c-Si, F–O defect pair (F_i–O_i), charge +1, C1 but nearly Cs symmetry, atom: the defect's O, with 2 Si as neighbours by r²SCAN -> bond angle Si-O-Si 134 degrees
β-Si3N4, O–vacancy defect pair (O_N–V_Si), charge -3, Cs symmetry, atom: the defect's O, with 2 Si as neighbours by r²SCAN (remark: further local modes may be missing) -> bond angle Si-O-Si 133 degrees